Simulation summary

Formula, Space group, Method, Result
Al9 Ir2 La1, "I4_1/amd, #141", DFT (r2SCAN), interband ε2 (3 eV) 18; interband ε2 (5 eV) 11
F14 K6 Zn3, "P3, #143", DFT (r2SCAN), magnetic moment 0.09 μB per atom